Computed values

According to HSE06+D3, vanadium(III) fluoride in R3̄c has a maximum local moment m_max of 1.54 μB, a net magnetization of 0.00 T and an energy gain of the FM state over the most stable alternative spin configuration of -1 meV per magnetic atom.
According to r2SCAN, Co₈Ge in I4/mmm has a maximum local moment m_max of 1.89 μB, a net magnetization of 1.65 T, an abs((N_↑ − N_↓)/(N_↑ + N_↓)) at EF of 57 % and an energy gain of the FM state over the most stable alternative spin configuration of 216 meV per magnetic atom.
According to PBE, CuAu-I-type MnNi has a maximum local moment m_max of 3.08 μB, a net magnetization of 0.00 T, an abs((N_↑ − N_↓)/(N_↑ + N_↓)) at EF of 0.0 % and an energy gain of the FM state over the most stable alternative spin configuration of -281 meV per magnetic atom.
According to r2SCAN+rVV10, VCl₂·2H₂O in C2/m has a maximum local moment m_max of 2.20 μB, a net magnetization of 0.00 T and an energy gain of the FM state over the most stable alternative spin configuration of -38 meV per magnetic atom.
At the r2SCAN+rVV10 level, MnCu2BeAs in P4/nmm shows a maximum local moment m_max of 3.73 μB, a net magnetization of 0.00 T, an abs((N_↑ − N_↓)/(N_↑ + N_↓)) at EF of 0.0 % and an energy gain of the FM state over the most stable alternative spin configuration of -96 meV per magnetic atom.
According to r2SCAN, Ti₂MnSi₂ in P4/mbm has a maximum local moment m_max of 3.13 μB, a net magnetization of 0.34 T, an abs((N_↑ − N_↓)/(N_↑ + N_↓)) at EF of 12 % and an energy gain of the FM state over the most stable alternative spin configuration of 83 meV per magnetic atom.
At the r2SCAN level, Er2Al3C4 in P63/mmc (remark: 4f moments left out; the magnetic order is undecided) shows a maximum local moment m_max of 0.36 μB, a net magnetization of 0.00 T, an abs((N_↑ − N_↓)/(N_↑ + N_↓)) at EF of 0.0 % and an energy gain of the FM state over the most stable alternative spin configuration of -1 meV per magnetic atom.
According to r2SCAN+rVV10, manganese(II) telluride in I4/mmm has a maximum local moment m_max of 4.55 μB, a net magnetization of 0.21 T, an abs((N_↑ − N_↓)/(N_↑ + N_↓)) at EF of 22 % and an energy gain of the FM state over the most stable alternative spin configuration of -354.6 meV per magnetic atom. As measured, MnTe (NiAs type, P63/mmc) has an ordered moment of 5 μB (for Mn).